{"compound": "SrPdGe3", "space_group": "No. 107", "method": "r²SCAN+rVV10", "bulk elastic modulus [GPa]": 83}
{"compound": "chalcopyrite MgSnAs2", "space_group": "I-42d", "method": "HSE06 with spin-orbit coupling where it matters, averaged at 300 K, over all directions", "average hole effective mass (HSE06) [m_e]": 0.53}
{"compound": "In4S5", "space_group": "C2/m", "expt.": "In4S5 (phase not stated): band gap = 0.9 eV (single crystal, 293 K, p-type, from half-maximum of long-wavelength photoresponse edge, photoconductivity spectral edge)", "method": "HSE06 hybrid DFT", "theoretical bandgap energy [eV]": 2.15}
{"compound": "Ba2CuO2I", "space_group": "No. 11", "system": "(10-2) surface", "method": "r²SCAN+rVV10", "remark": "may be polar", "surface energy γ [J/m^2]": 0.59}
{"compound": "Hf5TiN6", "space_group": "No. 12", "method": "r2SCAN meta-GGA", "ρ_calc [g/cm3]": 12.55, "energy above the convex hull of competing phases [meV atom⁻¹]": 40, "cohesive energy [eV per atom]": 7.32, "DOS at the Fermi level [per eV per atom]": 0.32}
{"compound": "LiTiVO4", "space_group": "Imma", "method": "r²SCAN+U+rVV10", "magnetization M [Bohr magnetons per atom]": 0.00}
{"compound": "CsCl-type ruthenium monosilicide", "space_group": "No. 221", "method": "DFT (PBEsol)", "magnetization M [Bohr magnetons per atom]": 0.00}
{"compound": "magnesium hafnate", "space_group": "No. 148", "method": "r²SCAN+rVV10", "average volume per atom [Å^3/atom]": 11.4}
{"compound": "KGe2N3", "space_group": "No. 36", "method": "HSE06+D3", "theoretical bandgap energy [eV]": 3.59}
{"compound": "ThMg2Pd5", "space_group": "I4/mmm", "system": "(114) surface", "method": "r2SCAN meta-GGA", "E_ad of C using r²SCAN [eV]": 3.249, "adsorption energy of CH3 calculated with the r²SCAN functional [eV]": 0.71, "E_ads(C) − E_ads(CH3) (r²SCAN) [eV]": 2.54}
{"compound": "Hg8Te7Se", "space_group": "No. 216", "method": "r²SCAN+rVV10", "formation energy from the elements [eV per atom]": -0.16}
{"compound": "ZnMnSnO4", "space_group": "No. 91", "system": "(100) surface", "method": "r²SCAN+U", "surface energy γ [J/m^2]": 1.31}
{"compound": "alpha-strontium monoaluminate", "method": "HSE06 with spin-orbit coupling where it matters, over all directions", "effective mass of electrons [m_e]": 0.44}
{"compound": "MgNiIn", "space_group": "Fddd", "system": "(011) surface, no spin", "method": "r2SCAN meta-GGA", "surface energy γ [J/m^2]": 1.05}
{"compound": "Nd3GaC3", "space_group": "No. 176", "system": "(0001) surface", "method": "r²SCAN+D4", "surface energy γ [J/m^2]": 0.93}
{"compound": "Sc7Al8TaF48", "space_group": "P-1", "method": "r2SCAN meta-GGA", "remark": "the magnetic order is undecided", "magnetization M [Bohr magnetons per atom]": 0.03}
{"compound": "ScTi3N", "space_group": "Pm-3m", "system": "no spin", "method": "r2SCAN meta-GGA", "ρ_calc [g/cm3]": 4.41, "cohesive energy [eV per atom]": 5.28, "DOS at the Fermi level [per eV per atom]": 1.172}
{"compound": "Ta4W2Mo3", "space_group": "No. 164", "system": "(01-11) surface", "method": "r2SCAN meta-GGA", "electron work function [eV]": 3.88}
{"compound": "Nowotny–Juza lithium zinc phosphide", "method": "DD-r²SCANH with spin-orbit coupling", "energy by which the lowest direct gap exceeds the band gap with the DD-r2SCANH functional [eV]": 0.69}
{"compound": "sodium carbodiimide", "space_group": "No. 12", "method": "r²SCAN+rVV10", "hole polaron level depth (ε_pol − E_VBM) [eV]": 1.27, "E_ST(h⁺) [eV]": 0.50}
{"compound": "TcIr2", "space_group": "Cmcm", "system": "(001) surface", "method": "r2SCAN meta-GGA", "surface energy γ [J/m^2]": 2.83}
{"compound": "Sc3IrO", "space_group": "No. 63", "system": "(132) surface", "method": "r²SCAN+rVV10", "electron work function [eV]": 3.31}
{"compound": "Ba2SmInSe5", "space_group": "No. 36", "method": "r²SCAN+rVV10", "bulk elastic modulus [GPa]": 40}
{"compound": "TiCu3Al2", "space_group": "P-3m1", "method": "r²SCAN, from the Fermi surface", "average plasma frequency [eV]": 5.00}
{"compound": "ScGa7Al24N32", "space_group": "No. 8", "system": "(110) surface", "method": "r2SCAN meta-GGA", "surface energy γ [J/m^2]": 2.25}
{"compound": "Sc4Ga3Si", "space_group": "No. 25", "method": "r2SCAN meta-GGA", "formation energy from the elements [eV per atom]": -0.73}
{"compound": "KLaSiSe4", "space_group": "No. 4", "method": "HSE06 hybrid DFT", "theoretical minimum direct band gap [eV]": 3.21}
{"compound": "CaNb2O4", "space_group": "No. 57", "method": "r2SCAN meta-GGA", "formation energy from the elements [eV per atom]": -2.93}
{"compound": "CaPtSi2", "space_group": "Cmcm", "method": "r2SCAN meta-GGA", "ρ_calc [g/cm3]": 6.51, "energy above the convex hull of competing phases [meV atom⁻¹]": 10, "cohesive energy [eV per atom]": 5.13, "DOS at the Fermi level [per eV per atom]": 0.36}
{"compound": "BiGaTeO6", "space_group": "No. 149", "method": "r2SCAN meta-GGA", "equilibrium crystal shape (ECS) elongation": 1, "flatness of the Wulff construction": 1.17, "area fraction of the dominant facet family in the Wulff shape [%]": 42, "⟨γ⟩_Wulff [J/m^2]": 0.91, "E_f of a 5 nm nanoparticle [eV per atom]": -1.394, "equilibrium morphology sphericity": 0.932}
{"compound": "CdIn4Sb4S", "space_group": "No. 160", "method": "r²SCAN+rVV10", "shear modulus G [GPa]": 21, "Young's modulus [GPa]": 55}
{"compound": "Cs16Hg7CdI8Br24", "space_group": "Cm", "method": "HSEsol", "theoretical bandgap energy [eV]": 3.60}